- MoTe2/phosphorene vdW heterojunction: r2SCAN+rVV10 E_bind 18.9 meV Å⁻², interlayer spacing 3.64 Å, interfacial dipole step ΔV -0.124 eV
- Fm-3m NaBr(100) on R-3m KDyS2(0001), fit 2: r2SCAN+rVV10 with HSE06 band edges (remark: 4f levels left out) barrier height for holes going from the film to the substrate -2.43 eV, barrier height for electrons going from the substrate to the film -0.256 eV